h-BN, aluminum dopant on a boron site neighboring an aluminum dopant on a boron site, at the measured lattice, charge +1, spin 1/2, about C2 symmetry, nucleus: B with 3 N at 1.43 to 1.47 Å, 3.89 Å from the atom with the most spin, mean of 2 alike by DD-PBE0 on HSE06 geometries → a_iso(¹¹B) 2.14 MHz, b(¹¹B) (A∥ = a + 2b) 1.40 MHz, ¹¹B quadrupolar coupling constant C_Q 3.72 MHz, net spin within the atom's Voronoi cell 0.005 electrons
sinoite (Si₂N₂O), nitrogen-on-oxygen antisite neighboring a boron dopant on a silicon site, charge +1, spin 1/2, about C1 symmetry, nucleus: B with 3 N at 1.47 to 1.48 Å, part of the defect, 3.42 Å from the atom with the most spin by r2SCAN on HSE06 geometries (remark: in a test radical the isotropic part was over 25% off the all-electron value) → a_iso(¹¹B) -0.04 MHz, b(¹¹B) (A∥ = a + 2b) 0.52 MHz
quartz (SiO₂) (P3₂21), zirconium dopant on a silicon site neighboring a boron dopant on a silicon site, charge 0, spin 1/2, about C1 symmetry, nucleus: B with 4 O at 1.40 to 1.49 Å, part of the defect, 1.48 Å from the atom with the most spin by DFT-HSE06 (remark: in a test radical the isotropic part was over 25% off the all-electron value) → a_iso(¹¹B) -21.5 MHz, b(¹¹B) (A∥ = a + 2b) -2.82 MHz
zinc-blende GaAs, oxygen dopant on an arsenic site neighboring a boron dopant on a gallium site, charge 0, spin 1/2, about C3v symmetry, nucleus: B with 3 As at 2.06 Å, part of the defect and with the most spin by r2SCAN on HSE06 geometries (remark: this charge is never the stable one; in a test radical the isotropic part was over 25% off the all-electron value) → a_iso(¹¹B) 162 MHz, b(¹¹B) (A∥ = a + 2b) 32.4 MHz
3C-SiC (F4̄3m), boron dopant on a silicon site neighboring a boron dopant on a silicon site, 3C polytype, charge -1, spin 1/2, about Cs symmetry, nucleus: B with 3 C at 1.65 to 1.66 Å, part of the defect, 2.48 Å from the atom with the most spin by PBEsol on HSE06 geometries → a_iso(¹¹B) 2.68 MHz, b(¹¹B) (A∥ = a + 2b) 3.54 MHz, ¹¹B quadrupolar coupling constant C_Q 3.37 MHz, net spin within the atom's Voronoi cell 0.054 electrons
wurtzite GaN, manganese dopant on a gallium site neighboring a boron dopant on a gallium site, charge -1, spin 5/2, about C1 symmetry, nucleus: B with 4 N at 1.58 to 1.70 Å, part of the defect, 3.13 Å from the atom with the most spin by PBEsol on HSE06 geometries → a_iso(¹¹B) 2.40 MHz, b(¹¹B) (A∥ = a + 2b) 0.79 MHz, ¹¹B quadrupolar coupling constant C_Q -0.65 MHz, net spin within the atom's Voronoi cell 0.013 electrons